First-principles data

Task: estimate the SevenNet-0 (machine-learned potential) result for PbSnSSe (space group R3m) (remark: without LO-TO splitting).
Answer: highest-frequency Γ mode without LO–TO splitting 177 cm^-1

Task: estimate the HSE06 result for rhombohedral AgRb4H5 (space group R-3m) (remark: doubtful: the cell is unstable against strain in DFT).
Answer: stiffness matrix element C11 -37.89 GPa, stiffness matrix element C12 73.73 GPa, stiffness matrix element C13 9.78 GPa, stiffness matrix element C33 37.16 GPa and stiffness matrix element C44 10.88 GPa

Q: What does LDA give for hexagonal AlZr2 (space group P-62m)?
A: The E_f is -0.25 eV per atom.

Task: estimate the MS1 result for tetragonal Cu3Te2 (space group P4mm).
Answer: E_f -0.05 eV per atom